First-principles data

When a technetium-on-germanium substitution in rutile GeO$_{2}$ in P4$_{2}$/mnm, tetragonal (charge -1, spin 1, about D2h symmetry, nucleus: Tc with 6 O at 2.00 to 2.01 Å, part of the defect and with the most spin) is calculated with r2SCAN on HSE06 geometries, the net spin on the atom (in its Voronoi cell) is 1.598 electrons. We ran r2SCAN on HSE06 geometries on a platinum-on-gallium substitution in GaP (charge +1, spin 1, about Cs symmetry, nucleus: P with 4 Ga at 2.36 Å, 5.95 Å from the atom with the most spin, mean of 2 alike) (remark: the ground state is unsure) and found that its net spin on the atom (in its Voronoi cell) is 0.029 electrons. When N on O's site next to N on O's site in HfSiO4 in I41/amd (charge +1, spin 1/2, about C1 symmetry, nucleus: Si with 3 O at 1.62 Å and 1 N at 1.76 Å, 2.56 Å from the atom with the most spin) is calculated with HSE06 hybrid DFT (remark: a lower, rearranged state exists), the net spin on the atom (in its Voronoi cell) is 0.026 electrons, the net s spin on the atom (in its PAW sphere) is 0.007 electrons, the net p spin on the atom (in its PAW sphere) is 0.016 electrons and the net d spin on the atom (in its PAW sphere) is 0.006 electrons. We ran r2SCAN on HSE06 geometries on an iridium interstitial defect in alpha-Al$_{2}$O$_{3}$ (charge 0, spin 1/2, about C1 symmetry, nucleus: Ir with 5 O at 2.01 to 2.48 Å and 1 Al at 2.18 Å, part of the defect and with the most spin) (remark: this charge is never the stable one) and found that its net spin on the atom (in its Voronoi cell) is 0.745 electrons. We ran r2SCAN on HSE06 geometries on a tungsten–vacancy defect pair (W$_\text{Hf}$–v$_\text{O}$) in HfZrO$_{4}$ in Pc, monoclinic (polar orthorhombic phase, Hf and Zr in alternate (001) planes, charge -1, spin 1/2, on the O site with 1 Hf and 2 Zr at a mean 2.11 Å, about C1 symmetry, nucleus: Zr with 7 O at 2.03 to 2.32 Å, 3.44 Å from the atom with the most spin) (remark: this charge is never the stable one; the ground state is unsure) and found that its net spin on the atom (in its Voronoi cell) is 0.009 electrons. When a nickel-on-silicon substitution in Si$_{2}$N$_{2}$O in Cmc2$_{1}$, orthorhombic (charge 0, spin 2, about C1 symmetry, nucleus: Si with 1 O at 1.61 Å and 3 N at 1.71 to 1.75 Å, 3.09 Å from the atom with the most spin) is calculated with DD-PBE0 on HSE06 geometries, the net spin on the atom (in its Voronoi cell) is 0.004 electrons. We ran r2SCAN on HSE06 geometries on a silver-on-silicon substitution in 4H-SiC (4H polytype, charge +1, spin 1, on the hexagonal site of Si, about C1 symmetry, nucleus: Si with 4 C at 1.85 to 1.88 Å, 1.85 Å from the atom with the most spin) and found that its net spin on the atom (in its Voronoi cell) is 0.007 electrons. When an iridium-on-gallium substitution in InGaZnO$_{4}$ in P2/m, monoclinic (Ga and Zn ordered in rows, charge 0, spin 1, about Cs symmetry, nucleus: Ir with 5 O at 2.02 to 2.10 Å, part of the defect and with the most spin) is calculated with PBEsol on HSE06 geometries, the net spin on the atom (in its Voronoi cell) is 1.295 electrons. When Ba on Hf's site next to F on O's site in monoclinic HfO2 in P21/c (charge 0, spin 1/2, on the O site with 3 Hf at a mean 2.08 Å, about C1 symmetry, nucleus: F with 2 Hf at 2.06 to 2.19 Å and 1 Ba at 2.40 Å, part of the defect, 4.95 Å from the atom with the most spin) is calculated with r2SCAN on HSE06 geometries (remark: this charge is never the stable one), the net spin on the atom (in its Voronoi cell) is 0.000 electrons. We ran HSE06 hybrid DFT on an aluminum–lithium defect pair (Al$_\text{Si}$–Li$_\text{i}$) in alpha-quartz SiO$_{2}$ (charge +1, spin 1/2, about C1 symmetry, nucleus: Si with 4 O at 1.60 to 1.64 Å, 3.85 Å from the atom with the most spin) (remark: HSE06, which gave the structure, may spread the hole too far) and found that its net spin on the atom (in its Voronoi cell) is -0.001 electrons, its net s spin on the atom (in its PAW sphere) is -0.001 electrons, its net p spin on the atom (in its PAW sphere) is -0.001 electrons and its net d spin on the atom (in its PAW sphere) is 0.001 electrons. We ran HSE06 hybrid DFT on Fe on Si's site in zinc-blende SiGe in F-43m (an ordered alloy, charge -2, spin 2, about Td symmetry, nucleus: Ge with 4 Si at 2.39 to 2.40 Å, 6.06 Å from the atom with the most spin, mean of 12 alike) and found that its net spin on the atom (in its Voronoi cell) is 0.014 electrons, its net s spin on the atom (in its PAW sphere) is 0.001 electrons and its net p spin on the atom (in its PAW sphere) is 0.009 electrons. We ran HSE06 hybrid DFT on a titanium interstitial defect in Ge (at the measured lattice, charge +1, spin 3/2, about Td symmetry, nucleus: Ge with 4 Ge at 2.45 Å, 6.19 Å from the atom with the most spin, mean of 12 alike) and found that its net spin on the atom (in its Voronoi cell) is 0.004 electrons, its net s spin on the atom (in its PAW sphere) is 0.001 electrons and its net p spin on the atom (in its PAW sphere) is 0.001 electrons. When Zr on Al's site next to a vacancy of N in wurtzite AlN in P63mc (charge -1, spin 1/2, about Cs symmetry, nucleus: Al with 4 N at 1.87 to 1.90 Å, 5.3 Å from the atom with the most spin, mean of 2 alike) is calculated with r2SCAN on HSE06 geometries, the net spin on the atom (in its Voronoi cell) is 0.011 electrons. We ran HSE06 hybrid DFT on a boron–selenium defect pair (B$_\text{Si}$–Se$_\text{Si}$) in Si (charge 0, spin 1/2, about Cs symmetry, nucleus: Si with 3 Si at 2.34 to 2.35 Å and 1 Se at 2.53 Å, with the most spin, mean of 2 alike) (remark: probably depends on the cell's size) and found that its net spin on the atom (in its Voronoi cell) is 0.111 electrons, its net s spin on the atom (in its PAW sphere) is 0.003 electrons, its net p spin on the atom (in its PAW sphere) is 0.036 electrons and its net d spin on the atom (in its PAW sphere) is 0.001 electrons. When Si on N's site next to Si on N's site in β-Si3N4 in P63/m (charge -1, spin 1/2, on the N site with 3 Si at a mean 1.73 Å and the N site with 3 Si at a mean 1.73 Å, about C1 symmetry, nucleus: Si with 4 N at 1.72 to 1.80 Å, 2.7 Å from the atom with the most spin) is calculated with HSE06 hybrid DFT (remark: this charge is never the stable one), the net spin on the atom (in its Voronoi cell) is 0.151 electrons, the net s spin on the atom (in its PAW sphere) is 0.001 electrons, the net p spin on the atom (in its PAW sphere) is 0.027 electrons and the net d spin on the atom (in its PAW sphere) is 0.022 electrons. We ran HSE06 hybrid DFT on a zirconium-on-yttrium substitution in bixbyite Y$_{2}$O$_{3}$ (charge 0, spin 1/2, on the Y site with 6 O at a mean 2.28 Å, about C3 symmetry, nucleus: Y with 6 O at 2.25 to 2.32 Å, 3.5 Å from the atom with the most spin, mean of 3 alike) and found that its net spin on the atom (in its Voronoi cell) is 0.001 electrons, its net s spin on the atom (in its PAW sphere) is 0.001 electrons and its net d spin on the atom (in its PAW sphere) is 0.001 electrons. We ran HSE06 hybrid DFT on a germanium–germanium defect pair (Ge$_\text{La}$–Ge$_\text{La}$) in hexagonal La$_{2}$O$_{3}$ (charge -1, spin 1/2, about C1 symmetry, nucleus: La with 7 O at 2.33 to 2.88 Å, 3.81 Å from the atom with the most spin) (remark: this charge is never the stable one) and found that its net spin on the atom (in its Voronoi cell) is 0.008 electrons, its net s spin on the atom (in its PAW sphere) is 0.001 electrons, its net p spin on the atom (in its PAW sphere) is 0.001 electrons, its net d spin on the atom (in its PAW sphere) is 0.004 electrons and its net f spin on the atom (in its PAW sphere) is 0.001 electrons. We ran r2SCAN on HSE06 geometries on In on Ga's site next to Mn on Ga's site in wurtzite GaN in P63mc (charge -1, spin 5/2, about Cs symmetry, nucleus: Mn with 4 N at 2.06 to 2.07 Å, part of the defect and with the most spin) and found that its net spin on the atom (in its Voronoi cell) is 4.466 electrons. When Te on As's site next to a vacancy of Ga in zinc-blende GaAs in F-43m (charge -1, spin 1/2, about Cs symmetry, nucleus: Ga with 4 As at 2.45 to 2.47 Å, 2.45 Å from the atom with the most spin) is calculated with r2SCAN on HSE06 geometries (remark: sensitive to the k-mesh), the net spin on the atom (in its Voronoi cell) is 0.008 electrons. When Ag on Zn's site next to interstitial Li in wurtzite ZnO in P63mc (charge +1, spin 1/2, about Cs symmetry, nucleus: Ag with 4 O at 2.03 to 2.38 Å and 1 Li at 2.60 Å, part of the defect and with the most spin) is calculated with PBEsol on HSE06 geometries, the net spin on the atom (in its Voronoi cell) is 0.275 electrons. We ran HSE06 hybrid DFT on Li on Ga's site next to Sn on Ga's site in β-Ga2O3 in C2/m (charge +1, spin 1, on the Ga site with 4 O at a mean 1.84 Å and the Ga site with 6 O at a mean 2.00 Å, about Cs symmetry, nucleus: Sn with 6 O at 2.01 to 2.12 Å, part of the defect, 4.49 Å from the atom with the most spin) and found that its net spin on the atom (in its Voronoi cell) is 0.000 electrons. When an arsenic-on-indium substitution in InP (charge +1, spin 1/2, about Td symmetry, nucleus: In with 4 P at 2.55 to 2.56 Å, 6.47 Å from the atom with the most spin, mean of 12 alike) is calculated with r2SCAN on HSE06 geometries, the net spin on the atom (in its Voronoi cell) is 0.000 electrons. When a silicon–titanium defect pair (Si$_\text{Zr}$–Ti$_\text{Zr}$) in baddeleyite (ZrO$_{2}$) (charge -1, spin 1/2, about C1 symmetry, nucleus: Ti with 7 O at 2.01 to 2.37 Å and 1 Si at 2.84 Å, part of the defect and with the most spin) is calculated with PBEsol on HSE06 geometries, the net spin on the atom (in its Voronoi cell) is 0.794 electrons. We ran HSE06 hybrid DFT on a tantalum–vacancy defect pair (Ta$_\text{Sn}$–v$_\text{Sn}$) in cassiterite (SnO$_{2}$) (charge -2, spin 1/2, about C1 symmetry, nucleus: Sn with 6 O at 1.97 to 2.10 Å, 5.07 Å from the atom with the most spin) and found that its net spin on the atom (in its Voronoi cell) is 0.000 electrons.